Ta2WCo12 (I4/m) | PET-OMat-S (machine-learned potential) | Debye temperature from elastic wave velocities: 412.4 K
RbSr2TaO5 (Immm) | DFT (r2SCAN) | ΔHf: -2.99 eV atom⁻¹
ordered Hf0.25Zr0.75O2 (Pm) | MACE-MPA-0 (machine-learned potential) | volume per atom: 10.5 A^3/atom
Ta6Al7 (R-3m), (10-11) face, 8.7 Å film | hybrid DFT (HSE06) | electronic DOS in a window of about ±0.2 eV centered on the Fermi energy: 0.445 states/eV per atom
Ti2VSn2S10 (C2/m), isolated sheet, 2 layers | r²SCAN+D3(BJ) | average nearest-neighbor distance: 2.417 angstrom | thickness excluding van der Waals radii: 8.925 angstrom | avg. interlayer spacing: 5.819 angstrom
NaC2O2 (P21/c), nitrogen incorporated on the oxygen sublattice (4-fold site), 12.5% N | r²SCANh | calculated widest band gap in the vicinity of the Fermi level: 1.869 eV | calculated ε(lowest unoccupied) − ε(highest occupied): 1.869 eV | net magnetic moment of the simulation cell (spin only): 1 μ_B | maximum local spin moment: 0.333 μ_B
Hf4S2Se5Te (Pm), neutral selenium vacancy (site 2 of 5), 48-atom cell, from the pure elements | DFT (PBEsol) (remark: doubtful: it includes the strain energy of another functional's geometry) | E_form: 3.21 eV
Cu4AlGa3Se2Te6 (P1) | DFT (r2SCAN) | alloy formation enthalpy from the Cm parent compounds Cu2Ga2SeTe3 and Cu2Al2SeTe3: 0.574 meV/atom
Ir3Rh (Pm-3m), (111) face, 13.2 Å film | hybrid DFT (HSE06) | calculated VBM–CBM gap: 0.00 eV
Nb2Pt3S8Se2 (P-3m1), As substituting for Se, 1 in 6 | rVV10 | energy of substitution: 0.55 eV
PdNb2S6 (C2/m), phosphorus incorporated on the sulfur sublattice (site 1 of 3), 1 in 18 | DFT (r2SCAN) (remark: doubtful: it includes the strain energy of another functional's geometry) | energy of substitution: 1.66 eV
Sc2Mn3Al (R-3m) | DFT (PBEsol) | electronic DOS in a window of about ±0.4 eV centered on the Fermi energy: 0.984 states/eV per atom